Computed values

As2Se2S [C2/m, No. 12], neutral V_S, S-rich growth conditions by r²SCAN+rVV10 → defect formation energy 1.17 eV
CdZn3Se4 [P-43m, No. 215], neutral V_Cd, Cd-rich growth conditions by DFT (r2SCAN) → defect formation energy 3.59 eV
Mn3CoAl4 [P4/mmm, No. 123], neutral V_Al, 2h position, fractional coordinates 0.5, 0.5, 0.39, under aluminum-rich conditions by DFT (r2SCAN) (remark: ends as Co on Al's site beside a vacancy of Co) → defect formation energy 2.27 eV
bismuth(V) fluoride (BiF5) [I4/m, No. 87], neutral V_Bi, Bi-rich growth conditions by r²SCAN+rVV10 → defect formation energy 12.89 eV
L10 FeNi, neutral V_Ni, Ni-rich growth conditions by DFT (r2SCAN) → defect formation energy 2.04 eV
thallic phosphate (TlPO4) [Cmcm, No. 63], neutral V_Tl, Tl-rich growth conditions by DFT (r2SCAN) → defect formation energy 7.15 eV
Hg2Cd2ZnTe5 [I-4m2, No. 119], neutral V_Zn, Zn-rich growth conditions by r²SCAN+rVV10 → defect formation energy 2.22 eV
ScPdPtGa [F-43m], neutral Pd vacancy, Pd-rich by DFT (r2SCAN) → defect formation energy 0.43 eV
Mn7C3 [Pnma, No. 62], neutral V_Mn, Wyckoff position 8d at (0.25, 0.56, 0.02), in the Mn-rich limit by DFT (r2SCAN) → defect formation energy 1.17 eV
BaNd2Mn2O7 [I4/mmm], neutral Mn vacancy, Mn-rich by r²SCAN+U → defect formation energy 2.91 eV
Cs3Re3S4I4 [Fm-3m], neutral Re vacancy, Re-rich by r²SCAN+rVV10 → defect formation energy 4.31 eV
IrTaO4 [I41md, No. 109], neutral V_Ir, Ir-rich growth conditions by DFT (r2SCAN) → defect formation energy 0.18 eV
zirconium digermanide (ZrGe2) [Cmcm, No. 63], neutral V_Zr, Zr-rich growth conditions by DFT (r2SCAN) → defect formation energy 3.11 eV
Ti8GeSi7 [P-1, No. 2], neutral V_Si, Wyckoff position 2i (0.24, 0.78, 0.87), Si-rich limit by DFT (r2SCAN) → defect formation energy 2.60 eV
Sr2FeO3F [P4/nmm], neutral O vacancy, site 4f at 0.75 0.25 0.25, O-rich by r²SCAN+U → defect formation energy 4.44 eV
Mg2SnSiP4 [I-4], neutral Si vacancy, Si-rich by DFT (r2SCAN) (remark: ends as P on Si's site beside a vacancy of P) → defect formation energy 2.40 eV